First-principles data

DD-r²SCAN run on hexagonal La2O3, substitutional Cr impurity at the La site (Cr(La)), in its lowest form at each charge (remark: the supercell may bias an open shell's anisotropy; not checked against measurements) finished: linear strain dependence of the formation energy under in-plane biaxial tension on (001), defect charge -1, Fermi level pinned at the valence band edge = -63 meV/%, rate of change of the formation energy with uniaxial-stress tensile strain along [100], q = -1, Fermi energy at the valence band edge, lowest value over orientations = -60 meV/%, maximum strain derivative of the defect formation energy over orientations, uniaxial tension along [100], charge state -1, Fermi level at the VBM = 12 meV/%
r²SCAN run on m-ZrO2, substitutional Re impurity at the Zr site (Re(Zr)), in its lowest form at each charge (remark: the supercell may bias an open shell's anisotropy; not checked against measurements) finished: rate of change of formation energy with (001) in-plane biaxial tensile strain at charge 0 = 78 meV/%, ∂E_form/∂ε for [100] uniaxial loading with free lateral relaxation, tensile strain positive, charge 0 = -7 meV/%
r²SCAN run on sapphire (Al2O3), Co at an interstitial site (Co(i)), in its lowest form at each charge (remark: the supercell may bias an open shell's anisotropy; not checked against measurements) finished: linear strain dependence of the formation energy under in-plane biaxial tension on (001), defect charge +2, Fermi level pinned at the valence band edge = -8 meV/%, dE^f/dε under [100] uniaxial tension, charge state +2, EF = EV = -3 meV/%
r²SCAN run on baddeleyite-type HfO2, oxygen divacancy (V(O)–V(O)), in its lowest form at each charge (remark: the supercell may bias an open shell's anisotropy; not checked against measurements) finished: linear strain dependence of the formation energy under in-plane biaxial tension on (001), defect charge +1, Fermi level pinned at the valence band edge = 36 meV/%, dE^f/dε under [100] uniaxial tension, charge state +1, EF = EV = 33 meV/%
HSE run on ordered Hf0.5Zr0.5O2 (Pc), substitutional Cr impurity at the Hf site (Cr(Hf)), an ordered alloy, in its lowest form at each charge (remark: the supercell may bias an open shell's anisotropy; not checked against measurements) finished: rate of change of formation energy with (001) in-plane biaxial tensile strain at charge 0 = 35 meV/%, ∂E_form/∂ε for [100] uniaxial loading with free lateral relaxation, tensile strain positive, charge 0 = -30 meV/%
HSE run on α-quartz SiO2, substitutional Cu impurity at the Si site (Cu(Si)), in its lowest form at each charge (remark: the supercell may bias an open shell's anisotropy; not checked against measurements) finished: rate of change of formation energy with (001) in-plane biaxial tensile strain at charge 0 = -4 meV/%, minimum ∂E_form/∂ε over orientations, uniaxial tension along [100] with lateral relaxation, charge state 0 = -5 meV/%, maximum ∂E_form/∂ε over orientations, uniaxial tension along [100] with lateral relaxation, charge state 0 = 0 meV/%
HSE run on MgO, substitutional Ag impurity at the Mg site (Ag(Mg)), in its lowest form at each charge (remark: the supercell may bias an open shell's anisotropy; not checked against measurements) finished: linear strain dependence of the formation energy under in-plane biaxial tension on (001), defect charge +1, Fermi level pinned at the valence band edge = -80 meV/%, dE^f/dε under [110] uniaxial tension, charge state +1, EF = EV = -38 meV/%
HSE run on anatase (TiO2), complex formed by a substitutional N impurity at the O site and a substitutional Mg impurity at the Ti site (N(O)–Mg(Ti)), in its lowest form at each charge (remark: the supercell may bias an open shell's anisotropy; not checked against measurements) finished: rate of change of formation energy with (001) in-plane biaxial tensile strain at charge 0 = -149 meV/%, minimum ∂E_form/∂ε over orientations, uniaxial tension along [100] with lateral relaxation, charge state 0 = -123 meV/%, maximum ∂E_form/∂ε over orientations, uniaxial tension along [100] with lateral relaxation, charge state 0 = 5 meV/%
DD-r²SCAN run on bixbyite Y2O3, substitutional N impurity at the O site (N(O)), in its lowest form at each charge (remark: the supercell may bias an open shell's anisotropy; not checked against measurements) finished: min. slope of formation energy vs. (001) biaxial tensile strain across orientational variants of the defect, charge 0 = -36 meV/%, maximum dE_f/dε over defect orientations for biaxial tensile strain in the (001) plane, charge state 0 = -16 meV/%, minimum ∂E_form/∂ε over orientations, uniaxial tension along [110] with lateral relaxation, charge state 0 = -33 meV/%, maximum ∂E_form/∂ε over orientations, uniaxial tension along [110] with lateral relaxation, charge state 0 = 4 meV/%
HSE run on hafnon (HfSiO4), complex formed by a Si vacancy and a substitutional P impurity at the Si site (V(Si)–P(Si)), in its lowest form at each charge (remark: the supercell may bias an open shell's anisotropy; not checked against measurements) finished: rate of change of formation energy with (001) in-plane biaxial tensile strain at charge 0 = -117 meV/%, minimum ∂E_form/∂ε over orientations, uniaxial tension along [100] with lateral relaxation, charge state 0 = -65 meV/%, maximum ∂E_form/∂ε over orientations, uniaxial tension along [100] with lateral relaxation, charge state 0 = -46 meV/%
DD-r²SCAN run on zircon-type ZrSiO4, substitutional Y impurity at the Zr site (Y(Zr)), in its lowest form at each charge (remark: the supercell may bias an open shell's anisotropy; not checked against measurements) finished: linear strain dependence of the formation energy under in-plane biaxial tension on (001), defect charge +1, Fermi level pinned at the valence band edge = -193 meV/%, rate of change of the formation energy with uniaxial-stress tensile strain along [100], q = +1, Fermi energy at the valence band edge, lowest value over orientations = -112 meV/%, maximum strain derivative of the defect formation energy over orientations, uniaxial tension along [100], charge state +1, Fermi level at the VBM = -71 meV/%
DD-r²SCAN run on beta-Ga2O3 (C2/m), Cr on Ga's site, in its lowest form at each charge (remark: the supercell may bias an open shell's anisotropy; not checked against measurements) finished: rate of change of formation energy with (001) in-plane biaxial tensile strain at charge 0 = -8 meV/%, ∂E_form/∂ε for [100] uniaxial loading with free lateral relaxation, tensile strain positive, charge 0 = -3 meV/%
DD-r²SCAN run on bixbyite In2O3, complex formed by an O self-interstitial and a substitutional Si impurity at the In site (O(i)–Si(In)), in its lowest form at each charge (remark: the supercell may bias an open shell's anisotropy; not checked against measurements) finished: (dE_f/dε_∥)_min over orientations, (001) biaxial strain, tension positive, q = +2, EF = E_VBM = 11 meV/%, maximum dE_f/dε over defect orientations for biaxial tensile strain in the (001) plane, q = +2, EF at the VBM = 75 meV/%, rate of change of the formation energy with uniaxial-stress tensile strain along [110], q = +2, Fermi energy at the valence band edge, lowest value over orientations = -87 meV/%, maximum strain derivative of the defect formation energy over orientations, uniaxial tension along [110], charge state +2, Fermi level at the VBM = 99 meV/%
DD-r²SCAN run on ZnGaInO4 (P2/m), N at an interstitial site (N(i)), with its cations ordered, in its lowest form at each charge (remark: the supercell may bias an open shell's anisotropy; not checked against measurements) finished: rate of change of formation energy with (001) in-plane biaxial tensile strain at charge 0 = -29 meV/%, ∂E_form/∂ε for [100] uniaxial loading with free lateral relaxation, tensile strain positive, charge 0 = -31 meV/%
r²SCAN run on β-Si3N4, Si vacancy (V(Si)), in its lowest form at each charge (remark: the supercell may bias an open shell's anisotropy; not checked against measurements) finished: rate of change of formation energy with (001) in-plane biaxial tensile strain at charge 0 = 77 meV/%, minimum ∂E_form/∂ε over orientations, uniaxial tension along [100] with lateral relaxation, charge state 0 = -29 meV/%, maximum ∂E_form/∂ε over orientations, uniaxial tension along [100] with lateral relaxation, charge state 0 = 116 meV/%
HSEsol run on rutile GeO2, complex formed by H at an interstitial site and a Ge vacancy (H(i)–V(Ge)), in its lowest form at each charge (remark: the supercell may bias an open shell's anisotropy; not checked against measurements) finished: linear strain dependence of the formation energy under in-plane biaxial tension on (001), defect charge -2, Fermi level pinned at the valence band edge = -203 meV/%, rate of change of the formation energy with uniaxial-stress tensile strain along [100], q = -2, Fermi energy at the valence band edge, lowest value over orientations = -64 meV/%, maximum strain derivative of the defect formation energy over orientations, uniaxial tension along [100], charge state -2, Fermi level at the VBM = -41 meV/%